Simulation summary

Within r2SCAN+U shifted to the HSE06 gap, monoclinic RbMnPaO5 in Cc, No. 9 is found to have a refractive index at 589 nm (at 9° from c) of 2.08, a refractive index at 589 nm (along b) of 2.29 and a refractive index at 589 nm (nearly perpendicular to the bc plane) of 2.31.
triclinic Mn4O7 in P-1, No. 2 was studied in r2SCAN+U shifted to the HSE06 gap, where its refractive index at 589 nm (at 40° from c) equals 3.05, its refractive index at 589 nm (at 25° from b) equals 3.11 and its refractive index at 589 nm (at 46° from a) equals 3.57.